Calculated properties

TiSn3S6Se2 (Cm), neutral Sn vacancy (next to 5 S and 1 Se), 24-atom cell, from the pure elements by GGA-PBE -> defect formation energy 1.69 eV
ordered Sc₀.₅Al₀.₅N (#12), point defect Al_Sc⁰ (site 1 of 2), 24-atom cell by HSEsol -> computed widest gap near the Fermi level 2.179 eV, computed gap between filled and empty levels 2.179 eV
ordered Mg₀.₅Hg₀.₅I₂ (#11), sheet, 1 layer by MS2 -> mean electron mass 0.50 m_e
α-gallium(III) nitride, (101̄0) surface plane, 5.6 Å film by PET-OMAD-S (machine-learned potential) -> surface energy 1.58 J/m2
Si₂CGe (#160), (112̄0) surface plane, 5.2 Å film by GGA-PBE -> surface energy 0.64 J/m2
InGa₃Se₃S (#156), point defect As_Se (site 1 of 3), 1 in 12 by vdW-DF-cx (remark: doubtful: it includes the strain energy of another functional's geometry) -> substitution energy 1.50 eV
ordered TiGe₀.₅Si₁.₅ (#13) by GGA-PBEsol -> density of states within about 0.4 eV of the Fermi level 0.361 states/eV per atom
Fe-Co-Ni compound FeCoNi (#44), point defect v_Fe⁰, 27-atom cell by r²SCAN (remark: doubtful) -> net spin moment of the cell 43.56 μB
ordered GaAs₀.₂₅P₀.₇₅ (#215) by DFT-LDA -> transverse speed of sound in a polycrystal 3.430 km/s, elastic Debye temperature 415.1 K
Cd₃MgZn₂Te₆ (cadmium magnesium zinc telluride) (#157) by GGA-PBEsol -> volume 31.9 Å³/atom
Si₃Ge₂Sn (#156), (112̄0) surface plane, 6.0 Å film, hydrogen-capped by GGA-PBE (remark: doubtful: it includes the strain energy of another functional's geometry) -> surface energy relative to the bulk and H2 molecules 0.190 J/m²
MoSeTe (Pmma), sheet, 2 layers by HSE06@PBE -> electron affinity 3.63 eV
Ti-Ta-Al compound TiTaAl₄ (#38), point defect Zn_Al (site 2 of 4), 1 in 24 by GGA-PBEsol -> lattice constant a 3.976 Å, lattice constant b 3.884 Å, lattice constant c 12.14 Å, mean distance from the doped site to its 12 nearest neighbours 2.785 Å, change in volume per atom -0.287 %
ordered Sn₀.₅Si₀.₅O₂ (#141), (110) surface plane, 9.3 Å film by PBE+D3(BJ) -> electron affinity 6.14 eV
PtPdSe₂S₂ (#14) by GGA-PBEsol (remark: without LO-TO splitting) -> top optical phonon 415 cm-1
3R-WS2 (R3m), sheet, 2 layers by HSE (remark: doubtful) -> electron affinity 3.64 eV
sodium molybdate (Na₂MoO₄) (#227), point defect Ta_Mo, 1 in 8 by HSE03 -> computed widest gap near the Fermi level 4.724 eV, computed gap between filled and empty levels 0.592 eV, net spin moment of the cell 1 μB, largest spin moment on one atom 0.230 μB; vs measured: undoped Na2MoO4 (Fd-3m): optical gap 4.57 eV (absorption edge from [F(R)hv]^2 plot, UV-Vis diffuse reflectance)
hafnium monocarbide (HfC) (#186) by GGA-PBEsol -> lattice constant a 3.761 Å, lattice constant c 9.245 Å
Co4Ag5Sn3 (P3m1) by GGA-PBE (remark: doubtful: it includes the strain energy of another functional's geometry) -> energy of formation 0.28 eV/atom
Hf-Pd compound HfPd₂, (110) film, about 10 Å thick, with Au for the outermost Pd by GGA-PBEsol -> density of states within about 0.2 eV of the Fermi level 0.478 states/eV per atom
LuScPt2Bi2 (R3m), Ag substituting for Pt (next to 4 Bi, 3 Lu and 1 Sc), 1 in 8 by r²SCAN -> lattice constant a 4.654 Å, lattice constant c 22.83 Å, mean distance from the doped site to its 8 nearest neighbours 2.907 Å, change in volume per atom 1.324 %
cubic magnesium silicide, (111) surface plane, 11.0 Å film by MACE-MPA-0 (machine-learned potential) -> surface energy 0.66 J/m2
gamma-yttrium pyrosilicate (#14), (010) surface plane, 10.8 Å film by HSE06@PBE -> computed smallest direct gap 5.840 eV
HgCdSTe (#156), (112̄0) surface plane, 6.6 Å film by CHGNet 0.3.0 (machine-learned potential) -> surface energy 0.06 J/m2